niobium trialuminide (I4/mmm, tetragonal), D0₂₂ phase | DFT-PBEsol (remark: not checked against measurements) | E_f(Schottky) per formula unit, defects at infinite separation 7.69 eV | formation energy of a well-separated antisite pair 4.39 eV | Al Frenkel pair formation energy for well-separated defects 5.76 eV | Nb Frenkel pair formation energy for well-separated defects 8.76 eV
ruthenium monosilicide (Pm-3m, cubic) | DFT (r2SCAN) (remark: not checked against measurements) | E_f(Schottky) per formula unit, defects at infinite separation 0.91 eV | formation energy of a well-separated antisite pair 7.55 eV | Ru Frenkel pair formation energy for well-separated defects 8.76 eV | Si Frenkel pair formation energy for well-separated defects 6.74 eV
vanadium trialuminide (I4/mmm, tetragonal), D0₂₂ phase | DFT (r2SCAN) (remark: not checked against measurements; uses lower magnetic states in which it wasn't relaxed) | E_f(Schottky) per formula unit, defects at infinite separation 7.24 eV | formation energy of a well-separated antisite pair 3.45 eV | Al Frenkel pair formation energy for well-separated defects 7.09 eV | V Frenkel pair formation energy for well-separated defects 6.65 eV
AuAl (P2₁/m, monoclinic), angle between the a and c axes of 92° | DFT (r2SCAN) (remark: not checked against measurements) | E_f(Schottky) per formula unit, defects at infinite separation 1.54 eV | formation energy of a well-separated antisite pair 1.94 eV | Au Frenkel pair formation energy for well-separated defects 2.58 eV | Al Frenkel pair formation energy for well-separated defects 2.75 eV
Mo3Al (Pm-3n) | DFT-PBEsol (remark: not checked against measurements) | E_f(Schottky) per formula unit, defects at infinite separation 12.92 eV | formation energy of a well-separated antisite pair 2.70 eV | Mo Frenkel pair formation energy for well-separated defects 10.87 eV | Al Frenkel pair formation energy for well-separated defects 10.23 eV
LiAl (Fd-3m) | DFT (r2SCAN) (remark: not checked against measurements) | E_f(Schottky) per formula unit, defects at infinite separation 0.27 eV | formation energy of a well-separated antisite pair 0.97 eV | Li Frenkel pair formation energy for well-separated defects 1.97 eV | Al Frenkel pair formation energy for well-separated defects 3.36 eV
Al5W (P6322) | DFT (r2SCAN) (remark: not checked against measurements) | E_f(Schottky) per formula unit, defects at infinite separation 9.36 eV | formation energy of a well-separated antisite pair 3.26 eV | Al Frenkel pair formation energy for well-separated defects 6.16 eV
Re₂Al (I4/mmm, tetragonal) | DFT-PBEsol (remark: not checked against measurements) | E_f(Schottky) per formula unit, defects at infinite separation 8.44 eV | formation energy of a well-separated antisite pair 2.82 eV | Re Frenkel pair formation energy for well-separated defects 10.93 eV | Al Frenkel pair formation energy for well-separated defects 10.39 eV
ScAl (Pm-3m, cubic) | DFT (r2SCAN) (remark: not checked against measurements) | E_f(Schottky) per formula unit, defects at infinite separation 1.68 eV | formation energy of a well-separated antisite pair 1.95 eV | Sc Frenkel pair formation energy for well-separated defects 4.96 eV | Al Frenkel pair formation energy for well-separated defects 4.24 eV
palladium monosilicide (Pnma, orthorhombic) | RPBE (remark: not checked against measurements) | E_f(Schottky) per formula unit, defects at infinite separation 1.49 eV | formation energy of a well-separated antisite pair 2.85 eV | Pd Frenkel pair formation energy for well-separated defects 2.65 eV | Si Frenkel pair formation energy for well-separated defects 3.52 eV
rhodium silicide (P2₁3, cubic) | RPBE (remark: not checked against measurements) | E_f(Schottky) per formula unit, defects at infinite separation 2.04 eV | formation energy of a well-separated antisite pair 5.26 eV | Rh Frenkel pair formation energy for well-separated defects 4.76 eV | Si Frenkel pair formation energy for well-separated defects 6.08 eV
zirconium disilicide (Cmcm, orthorhombic) | DFT (r2SCAN) (remark: not checked against measurements) | E_f(Schottky) per formula unit, defects at infinite separation 3.30 eV | formation energy of a well-separated antisite pair 5.91 eV | Zr Frenkel pair formation energy for well-separated defects 7.36 eV | Si Frenkel pair formation energy for well-separated defects 4.00 eV
Al₂Ca (Fd-3m, cubic) | RPBE (remark: not checked against measurements) | E_f(Schottky) per formula unit, defects at infinite separation 3.73 eV | formation energy of a well-separated antisite pair 2.88 eV | Al Frenkel pair formation energy for well-separated defects 3.96 eV | Ca Frenkel pair formation energy for well-separated defects 6.22 eV
TiSi2 (Cmcm) | DFT-PBEsol (remark: not checked against measurements) | E_f(Schottky) per formula unit, defects at infinite separation 3.14 eV | formation energy of a well-separated antisite pair 4.85 eV | Ti Frenkel pair formation energy for well-separated defects 6.84 eV | Si Frenkel pair formation energy for well-separated defects 5.41 eV
platinum dialuminide (Fm-3m, cubic) | DFT (r2SCAN) (remark: not checked against measurements) | E_f(Schottky) per formula unit, defects at infinite separation 5.93 eV | formation energy of a well-separated antisite pair 3.97 eV | Pt Frenkel pair formation energy for well-separated defects 2.30 eV | Al Frenkel pair formation energy for well-separated defects 2.57 eV
tantalum trialuminide (I4/mmm, tetragonal), D0₂₂ phase | RPBE (remark: not checked against measurements) | E_f(Schottky) per formula unit, defects at infinite separation 5.19 eV | formation energy of a well-separated antisite pair 3.33 eV | Al Frenkel pair formation energy for well-separated defects 5.27 eV | Ta Frenkel pair formation energy for well-separated defects 7.58 eV
pentatungsten trisilicide (I4/mcm, tetragonal) | RPBE (remark: not checked against measurements) | E_f(Schottky) per formula unit, defects at infinite separation 3.49 eV | formation energy of a well-separated antisite pair 1.92 eV | W Frenkel pair formation energy for well-separated defects 5.84 eV | Si Frenkel pair formation energy for well-separated defects 5.65 eV
Zr4Al3 (P6/mmm) | DFT (r2SCAN) (remark: not checked against measurements; uses lower magnetic states in which it wasn't relaxed) | E_f(Schottky) per formula unit, defects at infinite separation 15.58 eV | formation energy of a well-separated antisite pair 3.17 eV | Zr Frenkel pair formation energy for well-separated defects 7.51 eV | Al Frenkel pair formation energy for well-separated defects 6.40 eV
IrAl (Pm-3m) | RPBE (remark: not checked against measurements; pairs of vacancies form at almost no cost in this crystal) | E_f(Schottky) per formula unit, defects at infinite separation -0.05 eV | formation energy of a well-separated antisite pair 5.47 eV | Ir Frenkel pair formation energy for well-separated defects 7.20 eV | Al Frenkel pair formation energy for well-separated defects 7.91 eV
Cu₃Al (Pmmn, orthorhombic), in the setting with a < b | DFT (r2SCAN) (remark: not checked against measurements) | E_f(Schottky) per formula unit, defects at infinite separation 4.50 eV | formation energy of a well-separated antisite pair 0.73 eV | Cu Frenkel pair formation energy for well-separated defects 4.24 eV | Al Frenkel pair formation energy for well-separated defects 5.36 eV
Al₂Sc (Fd-3m, cubic) | DFT (r2SCAN) (remark: not checked against measurements) | E_f(Schottky) per formula unit, defects at infinite separation 5.22 eV | formation energy of a well-separated antisite pair 3.18 eV | Al Frenkel pair formation energy for well-separated defects 5.56 eV | Sc Frenkel pair formation energy for well-separated defects 7.43 eV
Ru₂Al₃ (I4/mmm, tetragonal) | RPBE (remark: not checked against measurements; uses lower magnetic states in which it wasn't relaxed) | E_f(Schottky) per formula unit, defects at infinite separation 9.77 eV | formation energy of a well-separated antisite pair 3.54 eV | Ru Frenkel pair formation energy for well-separated defects 7.59 eV | Al Frenkel pair formation energy for well-separated defects 6.84 eV
rhodium aluminide (Pm-3m, cubic) | DFT (r2SCAN) (remark: not checked against measurements) | E_f(Schottky) per formula unit, defects at infinite separation 1.69 eV | formation energy of a well-separated antisite pair 5.61 eV | Rh Frenkel pair formation energy for well-separated defects 8.28 eV | Al Frenkel pair formation energy for well-separated defects 8.79 eV
titanium monosilicide (Pnma, orthorhombic) | DFT (r2SCAN) (remark: not checked against measurements; uses lower magnetic states in which it wasn't relaxed) | E_f(Schottky) per formula unit, defects at infinite separation 4.63 eV | formation energy of a well-separated antisite pair 7.07 eV | Ti Frenkel pair formation energy for well-separated defects 8.43 eV | Si Frenkel pair formation energy for well-separated defects 6.69 eV